With GGA-PBEsol, we obtain for tetragonal CdZnRh$_{4}$Sc$_{2}$ [P4/mmm] a calculated band gap of 0.00 eV.
With r²SCAN, we obtain for the (001) surface of orthorhombic PdNb$_{6}$Ta$_{5}$ [Immm] (13.7 Å thin film) a calculated band gap of 0.00 eV.